DFT results

At the rev-vdW-DF2 level, an ordered monolayer of the thiol C11H25NS (R-SH → RS* + ½ H2, R = 11-aminoundecyl) on bare Co(0001) (4.76 molecules per nm², 1 per cell) (remark: this kind of calculation missed its lab check; such changes were mostly too negative) shows a change in work function on coating of -1.85 eV.
At the BEEF-vdW on rev-vdW-DF2 geometries level, an ordered monolayer of the phosphonic acid C6H2F5O3P (R-PO(OH)2 → RPO3H* + ½ H2, R = pentafluorophenyl) on bare Cu(111) (3.64 molecules per nm², 2 per cell) (remark: this kind of calculation missed its lab check; such changes were mostly too negative) shows a change in work function on coating of 0.43 eV.
At the rev-vdW-DF2 level, an ordered monolayer of the carboxylic acid C12H22O2 (R-COOH → RCOO* + ½ H2, R = undec-10-enyl) on (111) face of bare silver (5.56 molecules per square nanometre, with 2 in the computational cell) (remark: this kind of calculation missed its lab check; such changes were mostly too negative) shows a change in work function on coating of 0.03 eV.
At the optB88-vdW on rev-vdW-DF2 geometries level, an ordered monolayer of the alkyne C12H5F17 (R-C≡CH → RCC* + ½ H2, R = 1H,1H,2H,2H-perfluorodecyl) on (111) face of bare iridium (2.62 molecules per square nanometre, with 1 in the computational cell) (remark: this kind of calculation missed its lab check; such changes were mostly too negative; noisy by about 0.05 eV) shows a change in work function on coating of -0.58 eV.
According to BEEF-vdW on rev-vdW-DF2 geometries, an ordered monolayer of the phosphonic acid C8H19O3P (R-PO(OH)2 → RPO3* + H2, R = octyl) on (111) face of bare nickel (3.21 molecules per square nanometre, with 1 in the computational cell) (remark: this kind of calculation missed its lab check; such changes were mostly too negative) has a change in work function on coating of -0.78 eV.
At the BEEF-vdW on rev-vdW-DF2 geometries level, an ordered monolayer of the silanetriol C10H7F17O3Si (O-H* + R-Si(OH)3 → O-Si(OH)2R* + H2O, R = 1H,1H,2H,2H-perfluorodecyl) on monoclinic HfO2(001) hydroxylated to 7.6 bridging OH nm⁻² (3.79 molecules per square nanometre, with 1 in the computational cell) (remark: this kind of calculation missed its lab check; such changes were mostly too negative; the silanes aren't cross-linked) shows a change in work function on coating (the step in the vacuum level, with no band bending) of 1.33 eV.
At the r2SCAN+rVV10 on rev-vdW-DF2 geometries level, an ordered monolayer of the phosphonic acid C8H19O3P (R-PO(OH)2 → RPO3* + H2, R = octyl) on bare NiAl(110) (3.46 molecules per nm², 2 per cell) (remark: this kind of calculation missed its lab check; such changes were mostly too negative; the molecules pull a cation off the surface, and may etch it) shows a change in work function on coating of -1.89 eV.
According to r2SCAN+rVV10 on rev-vdW-DF2 geometries, an ordered monolayer of the alcohol C4H10O (R-OH → RO* + H*, R = butyl, H* on a surface anion) on bare GaN(10-10) (2.43 molecules per nm², 2 per cell) (remark: this kind of calculation missed its lab check; such changes were mostly too negative) has a change in work function on coating (the step in the vacuum level, with no band bending) of -0.47 eV.
According to BEEF-vdW on rev-vdW-DF2 geometries, an ordered monolayer of the phosphonic acid C18H39O3P (R-PO(OH)2 → RPO3H* + H*, R = octadecyl, H* on a surface anion) on unfunctionalized RuO2(110) (3.4 molecules per square nanometre, with 2 in the computational cell) (remark: this kind of calculation missed its lab check; r2SCAN+rVV10's magnetism here may be an artefact; such changes were mostly too negative; a proton has passed between the heads, so the equation gives their average form; without spin, though the layer may be magnetic) has a change in work function on coating of -0.44 eV.
According to BEEF-vdW on rev-vdW-DF2 geometries, an ordered monolayer of the carboxylic acid C7H5F9O2 (R-COOH → RCOO* + H*, R = 1H,1H,2H,2H-perfluorohexyl, H* on a surface anion) on pristine (10-10) surface of wurtzite ZnO (1.99 molecules per square nanometre, with 1 in the computational cell) (remark: this kind of calculation missed its lab check; such changes were mostly too negative) has a change in work function on coating (the step in the vacuum level, with no band bending) of 0.18 eV.
At the optB88-vdW on rev-vdW-DF2 geometries level, an ordered monolayer of the phosphonic acid C11H26NO3P (R-PO(OH)2 → RPO3H* + H*, R = 11-aminoundecyl, H* on a surface anion) on pristine (101) face of TiO2 in the anatase structure (3.45 molecules per square nanometre, with 2 in the computational cell) (remark: this kind of calculation missed its lab check; such changes were mostly too negative) shows a change in work function on coating (the step in the vacuum level, with no band bending) of -1.25 eV.
At the optB88-vdW on rev-vdW-DF2 geometries level, an ordered monolayer of the carboxylic acid C7H6O2 (R-COOH → RCOO* + ½ H2, R = phenyl) on (111) face of bare platinum (3.75 molecules per square nanometre, with 1 in the computational cell) (remark: this kind of calculation missed its lab check; such changes were mostly too negative; noisy by about 0.05 eV) shows a change in work function on coating of -2.05 eV.
According to rev-vdW-DF2, an ordered monolayer of the sulfonic acid C8H18O3S (R-SO3H → RSO3* + H*, R = octyl, H* on a surface anion) on bare MgO(100) (4.55 molecules per nm², 2 per cell) (remark: this kind of calculation missed its lab check; such changes were mostly too negative) has a change in work function on coating (the step in the vacuum level, with no band bending) of 1.30 eV.
According to optB88-vdW on rev-vdW-DF2 geometries, an ordered monolayer of the alkyne C20H38 (Ge-H* + R-C≡CH → Ge-CH=CHR*, R = octadecyl) on Ge(111), with one H on each top Ge atom (3.61 molecules per nm², 1 per cell) (remark: this kind of calculation missed its lab check; such changes were mostly too negative) has a change in work function on coating (the step in the vacuum level, with no band bending) of -0.87 eV.
At the optB88-vdW on rev-vdW-DF2 geometries level, an ordered monolayer of the amine C4H11N (R-NH2 → RNH2*, R = butyl) on bare θ-TaN(0001), ending in Ta (5.38 molecules per nm², 2 per cell) (remark: this kind of calculation missed its lab check; such changes were mostly too negative; noisy by about 0.05 eV) shows a change in work function on coating of -3.15 eV.
According to optB88-vdW on rev-vdW-DF2 geometries, an ordered monolayer of the carboxylic acid C9H18O2 (R-COOH → RCOO* + H*, R = octyl, H* on a surface anion) on clean α-Al2O3(1-102) surface (2.74 molecules per square nanometre, with 2 in the computational cell) (remark: this kind of calculation missed its lab check; such changes were mostly too negative) has a change in work function on coating (the step in the vacuum level, with no band bending) of -0.99 eV.
According to rev-vdW-DF2, an ordered monolayer of the sulfonic acid C6H6O3S (R-SO3H → RSO3* + ½ H2, R = phenyl) on (110) face of bare molybdenum (3.58 molecules per square nanometre, with 1 in the computational cell) (remark: this kind of calculation missed its lab check; such changes were mostly too negative) has a change in work function on coating of -2.76 eV.
According to r2SCAN+rVV10 on rev-vdW-DF2 geometries, an ordered monolayer of the amine C8H19N (R-NH2 → RNH2*, R = octyl) on unfunctionalized AlN(10-10) (3.24 molecules per square nanometre, with 1 in the computational cell) (remark: this kind of calculation missed its lab check; such changes were mostly too negative; protons moved, so the layer isn't quite the equation's product) has a change in work function on coating (the step in the vacuum level, with no band bending) of -0.29 eV.
At the r2SCAN+rVV10 on rev-vdW-DF2 geometries level, an ordered monolayer of the amine C8H19N (R-NH2 → RNH2*, R = octyl) on unfunctionalized RuAl(110) (5.32 molecules per square nanometre, with 2 in the computational cell) (remark: this kind of calculation missed its lab check; r2SCAN+rVV10's magnetism here may be an artefact; such changes were mostly too negative; its size may be too small, as electrons may leak into the layer) shows a change in work function on coating of -3.25 eV.
At the BEEF-vdW on rev-vdW-DF2 geometries level, an ordered monolayer of the phosphonic acid C2H7O3P (R-PO(OH)2 → RPO3H* + ½ H2, R = ethyl) on (111) face of bare aluminum (4.15 molecules per square nanometre, with 2 in the computational cell) (remark: this kind of calculation missed its lab check; such changes were mostly too negative; a thicker slab binds a little more weakly) shows a change in work function on coating of -1.77 eV.
At the r2SCAN+rVV10 on rev-vdW-DF2 geometries level, an ordered monolayer of the alcohol C10H5F17O (R-OH → RO* + ½ H2, R = 1H,1H,2H,2H-perfluorodecyl) on (111) face of bare gold (3.43 molecules per square nanometre, with 1 in the computational cell) (remark: this kind of calculation missed its lab check; such changes were mostly too negative; without the herringbone reconstruction) shows a change in work function on coating of 1.09 eV.
According to r2SCAN+rVV10 on rev-vdW-DF2 geometries, an ordered monolayer of the carboxylic acid C5H10O2 (R-COOH → RCOO* + H*, R = butyl, H* on a surface anion) on bare tetragonal SrTiO3(001), SrO-ended (4.95 molecules per square nanometre, with 3 in the computational cell) (remark: this kind of calculation missed its lab check; such changes were mostly too negative) has a change in work function on coating (the step in the vacuum level, with no band bending) of 1.92 eV.
According to rev-vdW-DF2, an ordered monolayer of the thiol C4H10S (R-SH → RS* + H*, R = butyl, H* on a surface anion) on bare β-Ga2O3(010) (2.91 molecules per square nanometre, with 2 in the computational cell) (remark: this kind of calculation missed its lab check; such changes were mostly too negative) has a change in work function on coating (the step in the vacuum level, with no band bending) of -1.14 eV.
According to BEEF-vdW on rev-vdW-DF2 geometries, an ordered monolayer of the amine C10H6F17N (R-NH2 → RNH2*, R = 1H,1H,2H,2H-perfluorodecyl) on bare CoSi2(111), ending in a Si-Co-Si trilayer (2.73 molecules per square nanometre, with 1 in the computational cell) (remark: this kind of calculation missed its lab check; such changes were mostly too negative) has a change in work function on coating of -1.49 eV.
According to r2SCAN+rVV10 on rev-vdW-DF2 geometries, an ordered monolayer of the alkyne C6H10 (R-C≡CH → RCC* + ½ H2, R = butyl) on (110) face of bare tantalum (4.35 molecules per square nanometre, with 1 in the computational cell) (remark: this kind of calculation missed its lab check; such changes were mostly too negative) has a change in work function on coating of -1.10 eV.
At the r2SCAN+rVV10 on rev-vdW-DF2 geometries level, an ordered monolayer of the phosphonic acid C4H11O3P (R-PO(OH)2 → RPO3H* + ½ H2, R = butyl) on bare TiC(100) (3.06 molecules per nm², 2 per cell) (remark: this kind of calculation missed its lab check; such changes were mostly too negative) shows a change in work function on coating of -0.10 eV.
At the rev-vdW-DF2 level, an ordered monolayer of the carboxylic acid C11H5F17O2 (R-COOH → RCOO* + ½ H2, R = 1H,1H,2H,2H-perfluorodecyl) on bare ZrN(100) (3.18 molecules per nm², 2 per cell) (remark: this kind of calculation missed its lab check; such changes were mostly too negative) shows a change in work function on coating of 1.14 eV.
At the optB88-vdW on rev-vdW-DF2 geometries level, an ordered monolayer of the silanetriol C10H7F17O3Si (O-H* + R-Si(OH)3 → O-Si(OH)2R* + H2O, R = 1H,1H,2H,2H-perfluorodecyl) on hydroxylated monoclinic ZrO2(-111), with 4.5 bridging OH per nm² (2.25 molecules per nm², 1 per cell) (remark: this kind of calculation missed its lab check; such changes were mostly too negative; the silanes aren't cross-linked; protons moved, so the layer isn't quite the equation's product; includes a rearrangement of the surface) shows a change in work function on coating (the step in the vacuum level, with no band bending) of 0.34 eV.
According to optB88-vdW on rev-vdW-DF2 geometries, an ordered monolayer of the sulfonic acid C10H5F17O3S (R-SO3H → RSO3* + H*, R = 1H,1H,2H,2H-perfluorodecyl, H* on a surface anion) on rutile GeO2, clean (110) surface (3.74 molecules per square nanometre, with 2 in the computational cell) (remark: this kind of calculation missed its lab check; sensitive to the slab's thickness; such changes were mostly too negative) has a change in work function on coating (the step in the vacuum level, with no band bending) of -0.18 eV.
At the optB88-vdW on rev-vdW-DF2 geometries level, an ordered monolayer of the carboxylic acid C12H24O3 (R-COOH → RCOO* + ½ H2, R = 11-hydroxyundecyl) on (111) face of bare rhodium (4.02 molecules per square nanometre, with 1 in the computational cell) (remark: this kind of calculation missed its lab check; such changes were mostly too negative; noisy by about 0.05 eV) shows a change in work function on coating of -1.89 eV.
At the r2SCAN+rVV10 on rev-vdW-DF2 geometries level, an ordered monolayer of the amine C8H19N (R-NH2 → RNH2*, R = octyl) on (111) face of bare palladium (4.36 molecules per square nanometre, with 2 in the computational cell) (remark: this kind of calculation missed its lab check; r2SCAN+rVV10's magnetism here may be an artefact; such changes were mostly too negative) shows a change in work function on coating of -2.93 eV.
At the rev-vdW-DF2 level, an ordered monolayer of the carboxylic acid C9H18O2 (R-COOH → RCOO* + ½ H2, R = octyl) on (110) face of bare niobium (5.21 molecules per square nanometre, with 2 in the computational cell) (remark: this kind of calculation missed its lab check; such changes were mostly too negative; a carboxylate has bent over, and binds through its carbon too) shows a change in work function on coating of -1.18 eV.